Calculated properties

Task: estimate the rev-vdW-DF2 result for trigonal La$_{2}$AgIn$_{3}$ (space group No. 156).
Answer: density of states within about 0.4 eV of the Fermi level 0.433 states/eV per atom

Q: What does DFT (r2SCAN) give for tetragonal YPd$_{2}$Bi (space group No. 123)?
A: The volume is 21.3 Å³/atom.